Simulation summary

Q: What does RPBE-D3//r2SCAN+rVV10 give for H2O adsorbed on fluorinated monoclinic ZrO2(-111), with 18.0 F per nm² (coverage 0.75 per nm², intact) (remark: not checked against measurements; the surface is metastable, as it has a lower form; a bond of the surface opens)?
A: The energy of adsorption, negative when adsorption is favorable is -0.73 eV.

Q: What does rev-vdW-DF2//r2SCAN+rVV10 give for fluorine adatom on a free-standing MoS2 monolayer (adsorbate surface density 0.72 × 10¹⁸ m⁻²) (remark: not checked against measurements)?
A: The energy of adsorption, negative when adsorption is favorable is -1.72 eV and the adsorption energy E_ads, with ½ E(F2) as the adsorbate reference is -0.54 eV.

Task: estimate the ωB97M-V//r2SCAN+rVV10 result for SeEt2 adsorbed on α-cristobalite SiO2(101) with 4.9 single silanols per nm² (coverage 0.61 per nm², intact) (remark: the same calculation in r2SCAN+rVV10 missed its lab check).
Answer: energy of adsorption, negative when adsorption is favorable -0.70 eV

Task: estimate the optB88-vdW//rev-vdW-DF2 result for SiCl2F2 on the Si-terminated C49-TiSi2(021) surface (a < c < b) (remark: the same calculation in rev-vdW-DF2 missed its lab check).
Answer: E_ad (negative = bound) -0.39 eV and E_form using HF, SiH4, HCl and H2 gases as references -4.67 eV

Q: What does vdW-DF2 give for dicobalt hexacarbonyl tert-butylacetylene adsorbed on TiN(111), with a full layer of NH in the places of the next N (molecular adsorption, coverage 0.68 nm⁻²) (remark: not checked against measurements; an idealized termination)?
A: The energy of adsorption, negative when adsorption is favorable is -1.10 eV.

Task: estimate the rev-vdW-DF2//r2SCAN+rVV10 result for MgCp2 adsorbed on amorphous HfO2 with 6.7 OH per nm² (molecular adsorption, coverage 0.84 nm⁻²) (remark: not checked against measurements; partly dissociated, with a bond stretched by over 18%; one small patch, and a learned potential made the glass).
Answer: energy of adsorption, negative when adsorption is favorable -1.40 eV

Task: estimate the RPBE//rev-vdW-DF2 result for CH3C(O)NCH2 adsorbed on Cu(111) (remark: the same calculation in rev-vdW-DF2 missed its lab check).
Answer: E_ad (negative = bound) -0.09 eV and E_form using CH4, NH3, H2O and H2 gases as references 5.25 eV

Task: estimate the rev-vdW-DF2 result for cyclo[C(CH(CH3)2)CH2CH2C(CH3)CHCH](ads) on Ru(10-15) (remark: this method missed its lab check).
Answer: E_ad (negative = bound) -3.27 eV and formation energy with CH4(g) and H2(g) as reference states 5.40 eV